First-principles data

At the HSE06 hybrid DFT level, a Ge dangling bond bonded to two Si atoms and one Ge atom near the interface between SiO₂ and fully relaxed Si₀.₅Ge₀.₅(001) (0.5 Å into the Si0.5Ge0.5 from interface 2, total charge -1, reaction: Ge-H + H in a bond of the channel → bare Ge + H2) (remark: one path at one site in one model; the bonds that change differ from those named; may include a change elsewhere in the stack; this method missed its lab check) shows an energy of the initial state relative to the neutral dangling bond alone, H2 in the gas and an electron at the conduction edge of Si0.5Ge0.5 of 0.00 eV, an energy of the transition state relative to the neutral dangling bond alone, H2 in the gas and an electron at the conduction edge of Si0.5Ge0.5 of 1.04 eV and an energy of the final state relative to the neutral dangling bond alone, H2 in the gas and an electron at the conduction edge of Si0.5Ge0.5 of -0.43 eV.